DFT results

formula; space group; system; method; remark; result
WHfTeS3; Cm; -; LDA; -; density of states within about 0.4 eV of the Fermi level 0.508 states/eV per atom
Fr2HCl; R-3m; (11-20) surface, 14.2 Å film; HSE06; -; "distance between the film's outermost nuclei 12.21 Å; shortest distance between two atoms 3.062 Å"
PtGeTe; P213; -; PET-OMat-S (machine-learned potential); -; volume 21.2 Å³/atom
La3BiTe2; C2/m; -; r²SCAN; -; calculated band gap 0.00 eV
cinnabar-type mercury selenide; -; Nb(Hg) center, site fraction 1/12; rev-vdW-DF2; doubtful; "net spin moment of the cell 0.448 μB; largest spin moment on one atom 0.253 μB"
V7W2Mo2; C2/m; (100) slab, 10.8 Å thick film; GGA-PBEsol; -; density of states within about 0.2 eV of the Fermi level 1.141 states/eV per atom
HgZn4STe4; F222; -; optPBE-vdW; -; "onset of strong absorption (10 per μm) 1.513 eV; reflectance at 589 nm 33.38 %; refractive index at 589 nm 3.527; extinction coefficient at 589 nm 0.827; refractive index at 193 nm 1.386; extinction coefficient at 193 nm 2.239"
ZrSnSe4; Cmc21; -; MS-PBEl; -; hole mass (harmonic mean over directions) 0.466 m_e
Nb3Ru4Ga; R-3m; neutral Nb-on-Ga antisite, 32-atom cell; HSE06; -; density of states within about 0.4 eV of the Fermi level 0.563 states/eV per atom
Au3Sn2Bi; P21/m; (010) slab, 6.3 Å thick film; WC; -; work function 4.35 eV
Rb3K2AgSb2; R-3m; -; r²SCAN; -; mean electron mass 0.20 m_e
Na2CdSTe; P3m1; -; HSE06; -; mean electron mass 0.16 m_e
Co5PtAl2; Amm2; -; GGA-PBEsol; -; "lattice constant a 4.096 Å; lattice constant b 5.076 Å; lattice constant c 8.971 Å; density 9.681 g/cm³; mean distance to the nearest neighbour 2.461 Å; mean distance from Pt to its 12 nearest neighbours 2.565 Å"
TaMn4Al3; P4/mmm; (110) slab, 4.2 Å thick film; r2SCAN+rVV10; -; net moment 1.59 μB/atom
Ni2BiSbAsP; P21; -; r²SCAN; -; "mean distance from As to its 3 nearest neighbours 2.384 Å; mean distance from P to its 3 nearest neighbours 2.357 Å"
CeFe2P2; I4/mmm; Y(Ce) center, site fraction 1/5; SevenNet-l3i5 (machine-learned potential); -; substitution energy -0.18 eV